We ran PET-OMAD-S+D3(BJ) (machine-learned potential) on orthorhombic LuScTe2BrCl (space group Pmm2, orthorhombic) (ε_biax = +3% in the (001) plane, all other strains zero) and found that its energy relative to the unstrained cell is 14.80 meV/atom and its mean in-plane stress, positive in tension is 2.583 GPa.